α-cristobalite SiO2(101) slab terminated by 4.9 single Si–OH groups per nm² of surface, etch step (*O)3GeF + HCl(g) → (*O)2GeClF + *OH (HCl breaking the Ge-O back bond; Ge in place of the reacting Si atom), 1.63 nm² cell by r2SCAN+rVV10 -> outward supercell dipole with surface-bound products minus that of the starting surface 0.03 e Å
silicon (110) passivated with hydrogen except at the sites involved, reaction GeH3SiH3(g) → GeH2SiH3* + H* (dissociative adsorption) at two bonded surface atoms (bare Si and bare Si), 1.25 nm² cell by r2SCAN+rVV10 -> μ_z(TS) − μ_z(initial surface) per cell with z pointing out of the surface 0.39 e Å, Hirshfeld partial charge of the reacting Ge at the TS 0.27 e, Hirshfeld partial charge of the reacting H at the TS -0.06 e, change in the cell's outward dipole (with the products adsorbed, from the surface before the step) 0.04 e Å
(2×1) phase of H-capped Si(001), reaction GeH3SiH3(g) + H* → SiH3* + GeH4(g) (exchange with a surface group; the two bonds swap partners) at a surface Ge atom next to Ge, 2.36 nm² cell by r2SCAN+rVV10 -> μ_z(TS) − μ_z(initial surface) per cell with z pointing out of the surface 0.21 e Å, Hirshfeld partial charge of the reacting H at the TS -0.04 e, Hirshfeld partial charge of the reacting Si at the TS 0.27 e, Δμ_⊥ per cell after the step vs. the surface before it (positive outward, any gas product removed) 0.02 e Å
dimerized Ge(100)-(2×1) with one terminal Ge-Cl bond per dimer atom, etch step (*Ge)2(*GeCl)GeCl + HF(g) → (*Ge)2GeClF + *GeHCl (HF breaking the Ge-Ge dimer bond), 1.28 nm² cell by r2SCAN+rVV10 -> change in the slab's outward dipole per simulation cell on going from the unreacted surface to the saddle point 0.02 e Å, Hirshfeld charge of the reacting F in the TS -0.10 e, Hirshfeld charge of the reacting H in the TS 0.09 e, outward supercell dipole with surface-bound products minus that of the starting surface -0.04 e Å